formula & case & theory & remark & result \\
\hline
CH4 adsorbed on Al-terminated γ-TiAl(110) precovered with 10.2 CH3 per nm² & periodic surface cell of 1.37 square nanometres & rev-vdW-DF2 & the surface itself rearranges; the layer rearranges into a lower form than its reference; may include a further rebuilding of the surface & intra-adsorbate C–H bond length 1.10 Å \\
CH4 adsorbed on Si-terminated NbSi2(10-12) precovered with 15.6 Si per nm² & 1.53 nm² cell & rev-vdW-DF2 & an adsorbed state may be short-lived; the layer has a lower arrangement that the search missed; the layer is metastable & intra-adsorbate C–H bond length 1.10 Å \\
CC(O)CHC(CF)O on η2-CuAl(001) with mixed Al/Cu termination (cell axes ordered b < c < a) & - & rev-vdW-DF2 & the surface itself rearranges; some starts fell apart, so it may be short-lived & intra-adsorbate C–H bond length 1.09 Å; intra-adsorbate C–F bond length 1.54 Å \\
CH4 adsorbate on the CoSi(100) slab with mixed Co–Si termination and a pre-existing adlayer of 6.8 CH3 units per nm² & periodic surface cell of 1.17 square nanometres & rev-vdW-DF2 & - & intra-adsorbate C–H bond length 1.10 Å \\